{"compound": "trigonal Cd5HgTe6", "space_group": "P31m", "method": "revTPSS", "remark": "doubtful: it includes the strain energy of another functional's geometry", "enthalpy of mixing ΔH_mix from the P63mc end members HgTe and CdTe [meV/atom]": 2.080}
{"compound": "trigonal CdHg5Te6", "space_group": "P31m", "method": "PBEsol", "enthalpy of mixing ΔH_mix from the P63mc end members HgTe and CdTe [meV/atom]": 2.055}
{"compound": "orthorhombic Cd2HgTe3", "space_group": "Cmc2_1", "method": "vdW-DF-cx", "remark": "doubtful: it includes the strain energy of another functional's geometry", "enthalpy of mixing ΔH_mix from the P63mc end members HgTe and CdTe [meV/atom]": 3.099}